Computed values

HSE06 run on non-crystalline HfO2 layer over a non-crystalline InGaZnO4 underlayer, Zn atom (bonded to 3 O at 1.84 to 2.00 Å; 0.5 Å into the amorphous InGaZnO4 from the interface) in a stack (remark: one small model of the interface) finished: ground-state Zn partial charge from intrinsic atomic orbitals = 1.50 e
HSE06 run on non-crystalline Al2O3 layer over a non-crystalline InGaZn4O7 underlayer, Zn atom (bonded to 4 O at 1.94 to 2.05 Å; 2.8 Å into the amorphous InGaZn4O7 from the interface) in a stack (remark: one small model of the interface) finished: ground-state Zn partial charge from intrinsic atomic orbitals = 1.48 e
HSE06 run on non-crystalline Al2O3 layer over a non-crystalline In3GaZn2O8 underlayer, Zn atom (bonded to 3 O at 1.86 to 2.05 Å; 2.5 Å from the defect's centre; 1.9 Å into the amorphous In3GaZn2O8 from the interface) at an O vacancy with added F (charge +1; 2.6 Å into the amorphous In3GaZn2O8 from the interface) in a stack (remark: one small model of the interface) finished: ground-state Zn partial charge from intrinsic atomic orbitals = 1.50 e
HSE06 run on non-crystalline HfO2 layer over a non-crystalline In3GaZn2O8 underlayer, Zn atom (bonded to 3 O at 1.85 to 1.93 Å; 2.9 Å from the defect's centre; 1.5 Å into the amorphous In3GaZn2O8 from the interface) at an O vacancy with added H (charge +3; 0.3 Å into the amorphous HfO2 from the interface) in a stack (remark: one small model of the interface; includes a wider rearrangement of the stack; atoms move off their sites; the passivant doesn't stay bonded at the defect) finished: ground-state Zn partial charge from intrinsic atomic orbitals = 1.49 e